formula  system  method  remark  lg(k/s⁻¹) at 200 °C  lg(k/s⁻¹) at 300 °C  lg(k/s⁻¹) at 400 °C
hydrogen ingress at the (110) face of molybdenum  surface-to-subsurface absorption (depth ≤2.15 Å) of the weakest-bound H from a 10.7 nm⁻² layer (6 per cell), most stable site to most stable site, other adatoms kept on the surface, no tunneling correction  r2SCAN+rVV10 + harmonic transition-state theory on rescaled rev-vdW-DF2 geometries and vibrations  not checked against measurements; rough, as the saddle is mainly a motion of other atoms; the saddle leads to a state with another adatom moved  0.4  2.6  4.2